Calculated properties

tetragonal NbScSi (space group P4/nmm) was studied in LDA, where its density of states within about 0.4 eV of the Fermi level equals 0.796 states/eV per atom.

Hf substituting for Ta in TaIr2Cu (space group P4/mmm) (1 in 8) was studied in r2SCAN, where its density of states within about 0.4 eV of the Fermi level equals 0.250 states/eV per atom.

Within r²SCAN+SOC, tetragonal SnSc<sub>8</sub>Sb<sub>5</sub> (space group I-4) is found to have a density of states within about 0.4 eV of the Fermi level of 0.924 states/eV per atom.

Within r²SCAN+SOC, a neutral Te vacancy defect in rhombohedral Y<sub>8</sub>CTe<sub>3</sub>S<sub>3</sub> (space group R-3m) (supercell of 30 atoms) is found to have a density of states within about 0.4 eV of the Fermi level of 0.459 states/eV per atom.

Within HSE06, LaCo4Al (space group P-6m2) (remark: doubtful: the cell isn't fully relaxed) is found to have a density of states within about 0.4 eV of the Fermi level of 0.509 states/eV per atom, a spin polarisation near the Fermi level of -28.72 % and a largest spin moment on one atom of 2.195 μB.

A neutral Si interstitial in PtAl4Si (space group R-3m) (24-atom cell) was studied in LDA (remark: doubtful), where its density of states within about 0.4 eV of the Fermi level equals 0.270 states/eV per atom.

Sr2Cu3O5 (space group Immm) was studied in PBEsol, where its density of states within about 0.4 eV of the Fermi level equals 0.488 states/eV per atom.

cubic NiMoTi<sub>2</sub> (space group Fm-3m) was studied in r2SCAN, where its density of states within about 0.4 eV of the Fermi level equals 0.610 states/eV per atom.